First-principles data

O8Si3Sn [C2, no. 5] was studied in DFT (PBE) (remark: doubtful: it includes the strain energy of another functional's geometry), where its ΔHf equals -2.34 eV/atom.

Within PET-OMat-S (machine-learned potential), GeNi3Si3V [Pm, no. 6] is found to have a ΔHf of -0.32 eV/atom.

Pb2SSe [R-3m, no. 166] was studied in r2SCAN+rVV10 (remark: doubtful: it includes the strain energy of another functional's geometry), where its ΔHf equals -0.71 eV/atom.

Within PET-OMAD-S (machine-learned potential), LiPt2S3 [R-3m] is found to have a ΔHf of -0.63 eV/atom.

Within r2SCAN meta-GGA, CoNi2Si6 [Immm, no. 71] is found to have a ΔHf of -0.42 eV/atom.

Within PET-MAD-S 1.6 (machine-learned potential), Hg2PF [R3m] is found to have a ΔHf of -0.43 eV/atom.

CdO6Sc2Zn2 [R3m, no. 160] was studied in r2SCAN meta-GGA (remark: doubtful: it includes the strain energy of another functional's geometry), where its ΔHf equals -2.47 eV/atom.

CsNa2S3 [Amm2, no. 38] was studied in PW91 (remark: doubtful: it includes the strain energy of another functional's geometry), where its ΔHf equals -0.84 eV/atom.

Within DFT-LDA, NbO6Sr2Ti [P4/mmm, no. 123] (remark: doubtful: it includes the strain energy of another functional's geometry) is found to have a ΔHf of -3.40 eV/atom.

Sr2AlTaO6 [P4/mmm] was studied in DFT (PBEsol) (remark: doubtful: it includes the strain energy of another functional's geometry), where its ΔHf equals -3.09 eV/atom.

Ag2AuCl3 [P-3m1, no. 164] was studied in DFT (PBE) (remark: doubtful: it includes the strain energy of another functional's geometry), where its ΔHf equals -0.22 eV/atom.

Within r2SCAN+rVV10, C6Ta5Ti [Pmmm, no. 47] (remark: doubtful: it includes the strain energy of another functional's geometry) is found to have a ΔHf of -0.81 eV/atom.

Al3GaO6 [R-3, no. 148] (ordered R-3 structure with 50% unlike-atom pairs) was studied in DFT (PBE) (remark: doubtful: it includes the strain energy of another functional's geometry), where its ΔHf equals -2.64 eV/atom.

NaCo2Ga3O8 [Pmna] was studied in PBE+U, where its ΔHf equals -1.84 eV/atom.

Within DFT (PBE), Fe3Ni5 [Pmm2, no. 25] is found to have a ΔHf of -0.03 eV/atom.

Within r2SCAN meta-GGA, HfO8Si3 [R3m, no. 160] (remark: doubtful: it includes the strain energy of another functional's geometry) is found to have a ΔHf of -3.11 eV/atom.